Calculated properties

bare TiN(100), reaction Ru(PhEt)(Et-chd) → Ru(PhEt)* + Et-chd* (Ru(PhEt)(Et-chd) = (1-ethyl-1,4-cyclohexadiene)(ethylbenzene)ruthenium) at a full inhibitor layer of butanal (bound by butanal → C4H7O* + ½ H2; 5.6 per nm²), less one molecule per cell,, 1.78 nm² cell, gas at 10 Pa / transition-state theory on optB88-vdW//r²SCAN+rVV10 (remark: not checked against measurements; a structure isn't fully relaxed; from a constrained structure, not a true saddle; the final products' energy is unknown; with estimated vibrations) / log10 of the net turnover frequency in s⁻¹ at 150 °C, neglecting competing reactions: -52.1 / log10 of the net turnover frequency in s⁻¹ at 250 °C, neglecting competing reactions: -42.4 / log10 of the net turnover frequency in s⁻¹ at 350 °C, neglecting competing reactions: -35.8
SiOCH, modeled as methylated amorphous SiO<sub>2</sub> with 2.8 Si-CH<sub>3</sub> and 1.4 OH per nm², reaction O-H* + Ru(EtCp)2 → O-Ru(EtCp)* + EtCpH (Ru(EtCp)2 = bis(ethylcyclopentadienyl)ruthenium) at a full inhibitor layer of tris(dimethylamino)(methyl)silane (bound by SiMe(NMe2)3 + H* → SiC5H15N2* + C2H7N; 0.7 per nm²), in-plane cell area 1.45 nm², pressure of the gas 10 Pa / transition-state theory on r²SCAN+rVV10 (remark: not checked against measurements; one patch of a glass that a learned potential made; the slab may have a lower form; with estimated vibrations) / log10 of the net turnover frequency in s⁻¹ at 150 °C, neglecting competing reactions: -25.2 / log10 of the net turnover frequency in s⁻¹ at 250 °C, neglecting competing reactions: -19.6 / log10 of the net turnover frequency in s⁻¹ at 350 °C, neglecting competing reactions: -15.8
amorphous TiO<sub>2</sub> surface with an OH density of 4.1 nm⁻², reaction O-H* + Ru(chd)(CO)3 → O-Ru(CO)3(chd·H)* (Ru(chd)(CO)3 = tricarbonyl(1,3-cyclohexadiene)ruthenium), in-plane cell area 1.46 nm², pressure of the gas 10 Pa / transition-state theory on r²SCAN+rVV10 (remark: this method missed its lab check on sticking probabilities; one patch of a glass that a learned potential made; the product can fall back, so it assumes a further step that takes 1 s) / log10 of the net turnover frequency in s⁻¹ at 150 °C, neglecting competing reactions: -5.2 / log10 of the net turnover frequency in s⁻¹ at 250 °C, neglecting competing reactions: -7.2 / log10 of the net turnover frequency in s⁻¹ at 350 °C, neglecting competing reactions: -8.5 / log10 of the net turnover frequency in s⁻¹ at 450 °C, neglecting competing reactions: -9.5
a-Si<sub>3</sub>N<sub>4</sub> slab terminated by NH<sub>2</sub> (4.3 nm⁻²) and NH (4.3 nm⁻²), reaction [C5H7O2]* + MoO2Cl2 → Cl* + [C5H7O2]MoO2Cl at a full inhibitor layer of acetylacetone (enol) (bound by Hacac + NH2* → C5H7O2* + NH3; 3.4 per nm²), in-plane cell area 1.16 nm², pressure of the gas 10 Pa / transition-state theory on HSE06-D3(BJ)//r²SCAN+rVV10 (remark: not checked against measurements; a higher saddle may lie on the way; its edge-sharing tetrahedra may be unusually reactive; one patch of a glass that a learned potential made; the slab has a lower form; with estimated vibrations) / log10 of the net turnover frequency in s⁻¹ at 250 °C, neglecting competing reactions: -26.4 / log10 of the net turnover frequency in s⁻¹ at 400 °C, neglecting competing reactions: -20.6 / log10 of the net turnover frequency in s⁻¹ at 550 °C, neglecting competing reactions: -16.8
amorphous Al<sub>2</sub>O<sub>3</sub> surface with an OH density of 7.2 nm⁻², reaction O-H* + RuO4 → O-RuO3(OH)*, in-plane cell area 1.11 nm², pressure of the gas 10 Pa / transition-state theory on rev-vdW-DF2//r²SCAN+rVV10 (remark: this method missed its lab check on sticking probabilities; includes a surface proton's move; one patch of a glass that a learned potential made; other bonds change too; the product can fall back, so it assumes a further step that takes 1 s; the slab has a lower form; with estimated vibrations) / log10 of the net turnover frequency in s⁻¹ at 150 °C, neglecting competing reactions: -16.2 / log10 of the net turnover frequency in s⁻¹ at 250 °C, neglecting competing reactions: -15.7 / log10 of the net turnover frequency in s⁻¹ at 350 °C, neglecting competing reactions: -15.4 / log10 of the net turnover frequency in s⁻¹ at 450 °C, neglecting competing reactions: -15.1
amorphous Si2N2O with 1.7 NH2, 3.4 OH and 3.4 NH per nm², reaction N-H* + PH3 → N-PH2* + H2, 1.18 nm² cell, gas at 10 Pa / transition-state theory on r²SCAN+rVV10 (remark: this method missed its lab check on sticking probabilities; its edge-sharing tetrahedra may be unusually reactive; one patch of a glass that a learned potential made; the slab has a lower form) / log10 of the net turnover frequency in s⁻¹ at 150 °C, neglecting competing reactions: -24.4 / log10 of the net turnover frequency in s⁻¹ at 250 °C, neglecting competing reactions: -19.7 / log10 of the net turnover frequency in s⁻¹ at 350 °C, neglecting competing reactions: -16.5 / log10 of the net turnover frequency in s⁻¹ at 450 °C, neglecting competing reactions: -14.2
amorphous HfO2 with 6.7 OH per nm², reaction MoO2Cl2 → MoO2Cl* + Cl* at a full inhibitor layer of acetylacetone (enol) (bound by Hacac + OH* → C5H7O2* + H2O; 3.3 per nm²), 1.19 nm² cell, gas at 10 Pa / transition-state theory on rev-vdW-DF2//r²SCAN+rVV10 (remark: not checked against measurements; a surface atom is drawn up, over an unknown barrier; from a constrained structure, not a true saddle; one patch of a glass that a learned potential made; the product can fall back, so it assumes a further step that takes 1 s; the top may be a constrained point on the way into the layer; with estimated vibrations) / log10 of the net turnover frequency in s⁻¹ at 250 °C, neglecting competing reactions: -13.2 / log10 of the net turnover frequency in s⁻¹ at 400 °C, neglecting competing reactions: -13.3 / log10 of the net turnover frequency in s⁻¹ at 550 °C, neglecting competing reactions: -13.4
amorphous MoO3 with 4.1 OH per nm² (a model of molybdenum's native oxide), reaction Hacac → acac* + H* (by O-H scission; Hacac = acetylacetone (enol)), 1.46 nm² cell, gas at 10 Pa / transition-state theory on rev-vdW-DF2//r²SCAN+rVV10 (remark: this method missed its lab check on sticking probabilities; a structure isn't fully relaxed; one patch of a glass that a learned potential made; the product can fall back, so it assumes a further step that takes 1 s; the product is barely a minimum; with estimated vibrations) / log10 of the net turnover frequency in s⁻¹ at 150 °C, neglecting competing reactions: -9.6 / log10 of the net turnover frequency in s⁻¹ at 250 °C, neglecting competing reactions: -10.6 / log10 of the net turnover frequency in s⁻¹ at 350 °C, neglecting competing reactions: -11.2 / log10 of the net turnover frequency in s⁻¹ at 450 °C, neglecting competing reactions: -11.6